r2SCAN meta-GGA gives H solute atom at the [0001]-tilt Σ7 (213̄0) symmetric GB in hexagonal close-packed Ru (0.61 nm² per solute atom) (remark: not checked against measurements; the host has moments that may be an artifact) an interstitial-solute surface segregation energy, bulk Ru reference, as-cleaved solute position (negative for favorable segregation) of -0.85 eV.